DFT results

| Compound | Symmetry | Theory | Mean atomic volume [Å3/atom] |
|---|---|---|---|
| trigonal ordered Ge0.25Si0.75 | P3m1 | GFN1-xTB (tight binding) | 22.6 |